First-principles data

Crystal & Space group & Case & Functional & Remark & Result \\
\hline
SiSn & P63mc & - & PBEsol & - & mean atomic volume 27 Å^3/atom \\
lanthanum tantalate & Cmc2$_{1}$, no. 36 & - & HSE06 & doubtful: it includes the strain energy of another functional's geometry & ΔH$_{f}$ -3.4 eV atom⁻¹ \\
Hg2Cd4S3Se3 & P3m1 & -0.8% biaxial strain in the (0001) plane & r2SCAN & - & mean atomic volume 27 Å^3/atom \\
NaUS$_{4}$ & R$\bar{3}$m, no. 166 & - & r2SCAN & - & ΔH$_{f}$ -1.0 eV atom⁻¹ \\